First-principles data

MgZnSe2 (P3m1) | r2SCAN+rVV10 shifted to the HSE06 gap | onset of direct absorption at 1 per μm: 2.81 eV | theoretical onset above band gap: 0.03 eV | onset of direct absorption at 10 per μm: 3.92 eV | direct absorption at 589 nm: 0.00 per μm | efficiency of an ideal solar cell 0.5 μm thick by direct absorption: 6.8 %
C<sub>13</sub>H<sub>14</sub>Cl<sub>2</sub>N<sub>2</sub>Pb (P2<sub>1</sub>/m, No. 11) | r2SCAN+rVV10 shifted to the HSE06 gap | onset of direct absorption at 1 per μm: 4.32 eV | theoretical onset above band gap: 0.27 eV | onset of direct absorption at 10 per μm: 5.32 eV | direct absorption at 589 nm: 0.00 per μm | efficiency of an ideal solar cell 0.5 μm thick by direct absorption: 0.0 %
CsRbNa<sub>2</sub>Br<sub>4</sub> (P2/m, No. 10) | r2SCAN+rVV10 shifted to the HSE06 gap | onset of direct absorption at 1 per μm: 5.30 eV | theoretical onset above band gap: 0.06 eV | onset of direct absorption at 10 per μm: 6.21 eV | direct absorption at 589 nm: 0.00 per μm | efficiency of an ideal solar cell 0.5 μm thick by direct absorption: 0.0 %
BiInF4 (I41/amd) | r2SCAN shifted to the HSE06 gap | onset of direct absorption at 1 per μm: 3.14 eV | theoretical onset above band gap: 0.16 eV | onset of direct absorption at 10 per μm: 3.74 eV | direct absorption at 589 nm: 0.00 per μm | efficiency of an ideal solar cell 0.5 μm thick by direct absorption: 3.0 %
La2CoGaO6 (R-3) | r2SCAN+U shifted to the HSE06 gap | onset of direct absorption at 1 per μm: 4.00 eV | theoretical onset above band gap: 0.32 eV | onset of direct absorption at 10 per μm: 4.46 eV | direct absorption at 589 nm: 0.00 per μm | efficiency of an ideal solar cell 0.5 μm thick by direct absorption: 0.1 %
TlPbF<sub>3</sub> (R3c, No. 161) | r2SCAN shifted to the HSE06 gap | onset of direct absorption at 1 per μm: 4.93 eV | theoretical onset above band gap: 0.21 eV | onset of direct absorption at 10 per μm: 5.29 eV | direct absorption at 589 nm: 0.00 per μm | efficiency of an ideal solar cell 0.5 μm thick by direct absorption: 0.0 %
LiBC<sub>2</sub>O<sub>4</sub>F<sub>2</sub> (Cmcm, No. 63) | r2SCAN shifted to the HSE06 gap | onset of direct absorption at 1 per μm: 5.77 eV | theoretical onset above band gap: 0.18 eV | onset of direct absorption at 10 per μm: 6.76 eV | direct absorption at 589 nm: 0.00 per μm | efficiency of an ideal solar cell 0.5 μm thick by direct absorption: 0.0 %
Ca<sub>2</sub>AsPO<sub>7</sub> (Cm, No. 8) | r2SCAN shifted to the HSE06 gap | onset of direct absorption at 1 per μm: 6.56 eV | theoretical onset above band gap: 0.34 eV | onset of direct absorption at 10 per μm: 7.45 eV | direct absorption at 589 nm: 0.00 per μm | efficiency of an ideal solar cell 0.5 μm thick by direct absorption: 0.0 %